DFT results

Al2SiTe (I-42d), +1.5% shear strain between [001] and [100] by rSCAN -> computed smallest direct gap 1.252 eV
Li$_{2}$PbGeS$_{3}$Se (Cm, No. 8), +2% biaxial strain in the (010) plane, other dimensions held by LDA -> computed smallest direct gap 2.011 eV